Simulation summary

crystal	case	functional	remark	minimum Ti–O bond length [Å]	longest Ti–O bond [Å]	minimum Ti–O bond distance to the adsorbed species [Å]	maximum Ti–O bond distance to the adsorbate [Å]
TiN(111), with a full layer of O in the places of the next N, and H on one O in three	surface Ti atom (bonded to 3 O, and to 2 O of the adsorbate; 0.6 Å above the adsorbate-free surface's top heavy atom) beside reacted O2 (turned into HO2 (with H from the slab, on Ti)), coverage 1.08 per nm²	r2SCAN+rVV10	an idealized termination; other products may be lower	1.84	1.85	1.87	2.17